Simulation summary

PET-OMat-S (machine-learned potential) run on tetragonal Al₂NiPt₅ (space group I4/mmm, No. 139) (remark: doubtful: the cell and its end members may not have kept one structure) finished: ΔE_mix vs. Pm3̄m Ni₃Al and Pm3̄m Pt₃Al = -15.51 meV per atom
DFT (r2SCAN) run on orthorhombic Pd₃Ti₂ (space group Cmcm, No. 63), (110) face, 8.9 Å thick finished: theoretical bandgap energy = 0.00 eV
r²SCAN+rVV10 run on orthorhombic BiO₄Se₂Y₃ (space group Amm2, No. 38) finished: average electron effective mass = 0.91 m₀
SG4 run on orthorhombic MoReS₈W₂ (space group Imm2, No. 44), Sb-on-W substitution, 1 in every 4 substituted (remark: doubtful: it includes the strain energy of another functional's geometry) finished: substitutional energy = 5.23 eV
BLYP run on monoclinic Cd₄HgS₃Te₂ (space group Cm, No. 8) (remark: doubtful: the gap is so narrow that the bands may be inverted) finished: directionally averaged hole effective mass (harmonic mean) = 0.106 m₀
r²SCAN+rVV10 run on orthorhombic Cu₂Se₄SnTl₂ (space group Fmm2, No. 42), neutral Se monovacancy (site 1 of 2), 36-atom supercell finished: theoretical largest gap near E_F = 0.404 eV, theoretical HOMO-LUMO gap = 0.404 eV
DFT-PBEsol run on monoclinic Bi₂InTi₅ (space group C2/c, No. 15), neutral In-on-Bi antisite, 32-atom supercell finished: D(E) averaged from about 0.4 eV below to about 0.4 eV above E_F = 1.054 states/eV per atom
DFT (r2SCAN) run on trigonal AgCu₂Pd₃ (space group P3̄m1, No. 164), (101̄0) face, 7.1 Å thick finished: D(E) averaged from about 0.2 eV below to about 0.2 eV above E_F = 0.627 states/eV per atom
DFT (LDA) run on cubic InMgScZn (space group F4̄3m, No. 216), (110) face, 16.8 Å thick finished: D(E) averaged from about 0.2 eV below to about 0.2 eV above E_F = 0.441 states/eV per atom
PET-OMat-S (machine-learned potential) run on tetragonal Ag₄Ca₅Pd (space group P4/mmm, No. 123) finished: mean atomic volume = 25.0 Å3/atom
DFT-PBEsol run on tetragonal BrPZn₂ (space group P4̄m2, No. 115), neutral P-on-Zn antisite, 32-atom supercell finished: net spin magnetic moment per cell = 1 μ_B, largest local spin magnetic moment μ_spin = 0.319 μ_B
DFT-PBEsol run on tetragonal SZr (space group P4/nmm, No. 129), (100) face, 16.1 Å thick finished: D(E) averaged from about 0.2 eV below to about 0.2 eV above E_F = 0.566 states/eV per atom
DFT (r2SCAN) run on orthorhombic Au₄GaLa₂Si₃ (space group C222, No. 21) finished: unit-cell edge length a = 6.182 angstrom, length of lattice vector b = 6.188 angstrom, c = 10.41 angstrom
r²SCAN+D3(BJ)-ATM run on delafossite AgInO₂ (space group R3̄m, No. 166), Bi-on-Ag substitution, 1 in every 7 substituted (remark: doubtful: differences from other cells or methods may come from unequal k-meshes, smearings or other settings) finished: largest local spin magnetic moment μ_spin = 0.274 μ_B
DFT-PBEsol run on Cs2UBr6 (space group Fm-3m), (111) surface, 19.1 Å film finished: avg. NN distance r_NN = 2.986 angstrom, slab thickness between the outermost nuclei = 15.87 angstrom, minimum nearest-neighbour distance = 2.743 angstrom
DFT-PBEsol run on monoclinic As₂BiNi₂Sb (space group P2₁, No. 4) finished: mean atomic volume = 18.3 Å3/atom